Simulation summary

Crystal & System & Functional & Remark & Result \\
\hline
interstitial O atom in the vicinity of the a-ZrO$_{2}$/a-Al$_{2}$O$_{3}$ interface & 1.5 Å into the amorphous Al2O3 from interface 1, bonded to 1 Al + 3 Zr at charge +2, bonded to 3 Al + 1 Zr at charge -2 & HSE06 hybrid DFT & one site in one model; the defect moves or rebonds away from this site; its depth differs with its charge & M$_{tot}$ (spin) for charge state +2 0.00 μB; shortest bond length of the O atom, to Al, charge state +2 1.816 Å; atomic charge of O in the intrinsic atomic orbital basis, charge state +2 -0.84 e \\
CHF3 adsorbed on Ge(100)-(2×1), with one OH and one H on each dimer, and every OH on the same side of the row & coverage 0.78 per nm², intact & r²SCAN+rVV10 & not checked against measurements & ΔE$_{ads}$ (negative means binding) -0.39 eV \\